First-principles data

Q: What does PBEsol ΔSCF on r2SCAN+rVV10 geometries give for a surface O atom (bonded to Si, and to V of the adsorbate; accepting an H bond from O; 0.6 Å below the adsorbate-free surface's top heavy atom; one of 2 alike) beside the adsorbed product of the step O-H* + O-VO(OiPr)2* → (O)2VO(OiPr)* + iPrOH (earlier: VO(OiPr)3 binds at O-H and loses OiPr as iPrOH) on am-SiO$_{2}$ with a surface OH concentration of 4.1 per nm² (coverage 0.69 per nm²) (remark: its lab check passed, but had no case like this; one small patch, and a learned potential made the glass; the surface is metastable, as it has a lower form; the product may have lower forms)?
A: The O 1s core ionization energy (relative to the vacuum level of the surface with no adsorbate, calibrated using one experimental peak) is 537.67 eV and the O 1s core-level shift with respect to the substrate line is -0.49 eV.

Task: estimate the HSE06 ΔSCF on r2SCAN+rVV10 geometries result for an O atom (bonded to C and Hf; one of 2 alike) of intact adsorbed Hf(OiPr)4 on hydroxylated monoclinic HfO2(-111), with 2.3 terminal OH and 2.3 bridging OH per nm² (coverage 0.57 per nm²) (remark: its lab check passed, but had no case like this).
Answer: O 1s core ionization energy (relative to the vacuum level of the surface with no adsorbate, calibrated using one experimental peak) 535.61 eV and O 1s core-level shift with respect to the substrate line 0.41 eV